Computed values

Formula  Symmetry  Functional  Result
MgPd9Sb2  P4/mmm  r²SCAN  absorption of a small sphere in water (400 to 700 nm) 13 μm²/μm³; absorption of a small sphere in water (700 to 1350 nm) 3.3 μm²/μm³
trigonal intermetallic CoNi7Cu4  #164  r²SCAN  volume 11 Å³ per atom
monoclinic Rb4GeP4S12  #15  r²SCAN+rVV10  mean Bader basin volume (Rb) 28.0 Å³; mean Bader basin volume (Ge) 12.6 Å³; mean Bader basin volume (P) 10.8 Å³; mean Bader basin volume (S) 32.9 Å³
hexagonal YMg3P3 (yttrium magnesium phosphide)  #194  HSE  theoretical band gap 1.4 eV